Compound & Case & Functional & Net spin on the atom (in its Voronoi cell) [electrons] & Net s spin on the atom (in its PAW sphere) [electrons] & Net p spin on the atom (in its PAW sphere) [electrons] & Net d spin on the atom (in its PAW sphere) [electrons] \\
\hline
baddeleyite-type HfO$_2$ & defect pair of N substituting for O and Sn substituting for Hf, charge +2, spin 1/2, on the O site with 3 Hf at a mean 2.08 Å, about C1 symmetry, nucleus: Hf with 7 O at 2.03 to 2.25 Å, 3.08 Å from the atom with the most spin & HSE & 0.010 & 0.001 & 0.001 & 0.007 \\